Crystal, Space group, Theory, Remark, Energy relative to the I-42m order [meV/atom]
Cu2HgSiTe4, C2, r²SCAN, -, 18.69
In₂CdSe₄, "Ama2, no. 40", PBE+D3(BJ), doubtful: it includes the strain energy of another functional's geometry, 17.86
Zn₃CaO₄, "Pmm2, no. 25", PW91, doubtful: it includes the strain energy of another functional's geometry, 12.84
ordered InAs₀.₇₅Sb₀.₂₅, "Amm2, no. 38", r2SCANh, doubtful: it includes the strain energy of another functional's geometry, 7.915